Formula	Space group	Method	Remark	Formation energy per atom [eV/atom]
Cs₂SrCd₂S₄	C2/m	r2SCAN meta-GGA	-	-1.43
Zr₂W₂C₃	Imm2	DFT-LDA	doubtful: it includes the strain energy of another functional's geometry	-0.39
Sn₃SSe₂	C2/c	PET-OMat-S (machine-learned potential)	-	-0.43
SnTeS₄	P2/m	optB88-vdW	-	-0.26
K₂CaSnO₄	P2/m	optB88-vdW	-	-2.24
Li₂BaMg₂Ge₂	R-3m	HSE06 hybrid DFT	-	-0.49
MgPtIn	F-43m	PET-OMAD-S (machine-learned potential)	-	-0.56
CuSc2AsS2	I-4m2	PET-OMAD-S (machine-learned potential)	-	-1.07
RbCoSe₂	I-4m2	r2SCAN meta-GGA	-	-0.56
Ca2AsCl	P4/mmm	WC	-	-1.67
LaCo₂Si	R-3m	r2SCAN meta-GGA	-	-0.35
Li₂MgSnSe₄	I-4	r2SCAN+rVV10	-	-1.10
ZrTaNb₂	Fm-3m	HSE06 hybrid DFT	-	0.12
Cd5ZnO6	P-4m2	DFT (PBEsol)	-	-1.00
LaPtNAs	P4/nmm	DFT (PBEsol)	-	-0.81
ordered Sn₀.₃₇₅Ge₀.₂₅Si₀.₃₇₅	Cm	PET-OMat-S (machine-learned potential)	-	0.12